Calculated properties

Compound  Space group  Method  Remark  ΔE_mix vs. Cm SnWO₅ and Cm GeWO₅ [meV per atom]
Sn₂GeW₃O₁₅  Cm, No. 8  SevenNet-l3i5 (machine-learned potential)  doubtful: the cell and its end members may not have kept one structure  1.441